When V_O near the interface of orthorhombic HfO2 with its (100) face on amorphous SiO2 (o-HfO2, d = 0.4 Å from interface 2, 2 Hf neighbours) is calculated with HSE (remark: one site in one model; a metastable level; this method missed its lab check; includes rebonding), the vertical 0→-1 CTL above the VBM of o-HfO2 is 6.10 eV, the relaxation energy after the vertical transition from charge 0 to -1 is 0.68 eV, the vertical -1→0 CTL above the VBM of o-HfO2 is 4.42 eV, the relaxation energy after the vertical transition from charge -1 to 0 is 1.00 eV and the mass-weighted displacement ΔQ between charge states 0 and -1 is 6.2 amu^½ Å.